{"formula": "a-InGaZnO4", "case": "O atom (bonded to 2 In, 1 Ga and 1 Zn; 2.37 Å from the defect) at an O vacancy holding one H (charge -1; as H on metal; the missing O was bonded to 1 In, 2 Ga and 1 Zn; nearest metals Ga at 2.0 Å, Zn at 2.0 Å, Ga at 2.2 Å, In at 2.4 Å and Zn at 3.3 Å)", "xc": "LAK on r²SCAN geometries", "remark": "such values missed their lab check; a learned potential made the glass; it may ionize in a larger cell; metals trap two of the electrons, and in HSE06 such forms are almost never as stable as charge +1", "¹⁷O NMR quadrupolar coupling parameter C_Q [MHz]": -4.73}